| crystal | space group | case | functional | remark | result | measured |
|---|---|---|---|---|---|---|
| carbon dioxide | P3_221 | (0001) facet, film thickness 4.6 Å | PBEsol | - | EA 3.86 eV | - |
| diamond-cubic germanium | - | substitutional Ga impurity, substituted fraction x = 1/32 | r²SCAN | - | ΔE_sub 0.10 eV | - |
| In5P3Sb2 | R3m | (11-20) surface, 8.7 Å film | PBE | - | EA 3.87 eV | - |
| gold | R-3m | - | PBE | - | a 4.678 Å; length of lattice vector c 2.852 Å; density ρ 18.16 g/cm³; avg. NN distance rNN 2.852 Å; avg. distance from Au to its 8 NNs 2.860 Å | Au (native gold, Fm-3m): density 19.3 g/cm³ |
| PdNb2S6 | C2/m | sheet, 1 layer | PET-OMAD-S (machine-learned potential) | doubtful: it includes the strain energy of another functional's geometry | ΔEf -0.88 eV/atom | - |
| AlMg2N2I | I-4m2 | Mg-site Ga (4-fold site), substituted fraction x = 1/10 | LDA | - | calculated largest gap near EF 1.864 eV; calculated energy gap between occupied and unoccupied states 0.000 eV | - |
| AlInO3 | Cm | - | PBEsol | - | hole effective mass mh* harmonically averaged over directions 1.492 m_0 | - |
| Al2InSrAs | P3m1 | As-site Pb, substituted fraction x = 1/6 | rev-vdW-DF2 | - | ΔE_sub 1.01 eV | - |